Formula & Case & Theory & Remark & Result \\
\hline
H/Si(110) & reaction BCl3(g) + H* → BCl2* + HCl(g) (exchange with a surface group; the two bonds swap partners) at a surface Si atom, 1.25 nm² surface cell & RPBE//r2SCAN+rVV10 & not checked against measurements & activation energy from the adsorbed state 2.20 eV; transition-state energy relative to the separated reactants 2.34 eV; backward barrier from the adsorbed products 1.16 eV; overall activation energy, largest rise from any state to a later one, with desorption included 2.34 eV \\
amorphous SiO₂ presenting 1.4 free OH per nm² & ligand transfer O* + Hhfac → O-H* + hfac*, which hands hfac to a top Si atom (originally bonded to 4 O), 1.45 nm² surface cell & ωB97M-V//r2SCAN+rVV10 & not checked against measurements; a higher saddle may lie on the way; one patch of a glass that a learned potential made; the barrier may be largely the molecule's release from another site; the site is in a strained three-membered ring; the surface is metastable, as it has a lower form & activation energy from the adsorbed state 1.06 eV; transition-state energy relative to the separated reactants 0.08 eV; largest cumulative energy rise between any state and a later one on the reaction pathway 1.06 eV \\
amorphous Si₃N₄ with surface densities of 4.3 NH₂ and 4.3 NH per nm² & reaction N-H* + LaCp3 → N-La(C5H5)2* + CpH (LaCp3 = tris(cyclopentadienyl)lanthanum), 1.16 nm² supercell & HSE06-D3(BJ)//r2SCAN+rVV10 & r2SCAN+rVV10 missed its lab check on barriers; crowded by its periodic images; its edge-sharing tetrahedra may be unusually reactive; one patch of a glass that a learned potential made; the slab has a lower form & activation barrier from the adsorbed state 1.01 eV; transition-state energy relative to the separated reactants -0.72 eV \\
Ga₂O₃ (amorphous) & reaction Ga-O + H2O → Ga-OH + H-O of one molecule with one Ga-O bond, breaking one 1.89 Å bond, chosen for its low saddle-point energy, between an attacked Ga with 5 O ligands and a leaving O linking 3 Ga at 103° and 118° to the bond & r2SCAN+rVV10 & barely checked against measurements; a learned potential made the glass; other bonds change too; probably about 0.2 eV too low, to judge by coupled cluster on molecules; the search is unsure in glasses with a metal; next to no barrier is left with zero-point energy & activation barrier ΔE‡ referenced to the molecule's most stable precursor state at the bond 0.00 eV \\
bare Mo(110) surface & reaction C7H5O* + H2 → benzaldehyde + H* at a full inhibitor layer of benzaldehyde (bound by benzaldehyde → C7H5O* + ½ H2; 2.0 per nm²), 1.54 nm² supercell & RPBE//r2SCAN+rVV10 & r2SCAN+rVV10 missed its lab check on layers' densities and losses; a barrierless path may exist; the saddle covers only part of the step; the saddle may be that of another motion; the top comes before the co-reactant splits & activation barrier from the adsorbed state 0.13 eV; transition-state energy relative to the separated reactants 0.24 eV; largest on-path barrier, referenced to a local minimum along the path 0.76 eV \\
fluorinated monoclinic ZrO2(-111), with 18.0 F per nm² & ligand transfer F* + BCl3 → Cl* + BFCl2, which hands Cl to a top Zr atom (originally bonded to 5 F and 3 O), 1.33 nm² cell & ωB97M-V//r2SCAN+rVV10 & r2SCAN+rVV10 missed its lab check on barriers; a higher saddle may lie on the way; the starting site has a lower form; the surface is metastable, as it has a lower form & activation energy from the adsorbed state 0.40 eV; transition-state energy relative to the separated reactants -0.09 eV; reverse reaction barrier with an intermediate as the initial state 0.17 eV \\
bare Pt(111) surface & reaction Hacac → acac* + H* (by O-H scission; Hacac = acetylacetone (enol)), 1.07 nm² supercell & RPBE//r2SCAN+rVV10 & r2SCAN+rVV10 missed its lab check on barriers; its electronic state is in doubt & activation barrier from the adsorbed state 0.51 eV; transition-state energy relative to the separated reactants 1.07 eV \\
bare Ru(0001) & reaction TiCl4 → TiCl3* + Cl* (dissociative adsorption), 1.01 nm² cell & rev-vdW-DF2//r2SCAN+rVV10 & r2SCAN+rVV10 missed its lab check on barriers; a higher saddle may lie on the way; other bonds change too; the saddle covers only a later part of the step & activation energy from the adsorbed state 0.18 eV; transition-state energy relative to the separated reactants -2.78 eV; reverse activation energy 0.15 eV \\
clean Ge(001)-(2×1) apart from the reaction site & reaction H* + H* → H2(g) (recombinative desorption) at neighbouring atoms of two dimers in one row (Ge-H and Ge-H), 2.56 nm² surface cell & rev-vdW-DF2//r2SCAN+rVV10 & r2SCAN+rVV10 missed its lab check on barriers & activation energy barrier (E_a) 1.26 eV; backward barrier from the adsorbed products 0.69 eV \\
H-terminated Si₀.₅Ge₀.₅(100)-(2×1) surface with one H per dimer atom & etch step (*Ge)2Ge(OH)2 + H2O(g) → (*Ge)Ge(OH)3 + *GeH (H2O breaking the Ge-Ge back bond; once the site has reacted with 1 H2O), 1.22 nm² surface cell & ωB97M-V//r2SCAN+rVV10 & r2SCAN+rVV10 missed its lab check on barriers; one random arrangement of the alloy & activation energy from the adsorbed state 1.71 eV; transition-state energy relative to the separated reactants 1.24 eV; reverse activation energy 1.12 eV \\
amorphous Si2N2O with 1.7 NH2, 3.4 OH and 3.4 NH per nm² & reaction O-H* + PH3 → O-PH2* + H2, 1.18 nm² cell & ωB97M-V//r2SCAN+rVV10 & r2SCAN+rVV10 missed its lab check on barriers; its edge-sharing tetrahedra may be unusually reactive; one patch of a glass that a learned potential made; the slab has a lower form & activation barrier from the adsorbed state 2.87 eV; transition-state energy relative to the separated reactants 2.50 eV \\
amorphous TiO₂ surface bearing 4.1 OH groups per nm² & reaction C6H11O* + H2O → C6H12O + OH* at a full inhibitor layer of 3-hexyne (bound by hexyne + H* → C6H11*; 2.7 per nm²), 1.46 nm² supercell & rev-vdW-DF2//r2SCAN+rVV10 & r2SCAN+rVV10 missed its lab check on layers' densities and losses; one patch of a glass that a learned potential made & activation barrier from the adsorbed state 0.90 eV; transition-state energy relative to the separated reactants 0.17 eV; reaction energy before product desorption, relative to the separated reactants -0.07 eV; reaction energy from the separated reactants to the separated products 0.45 eV; gaseous product desorption energy 0.52 eV \\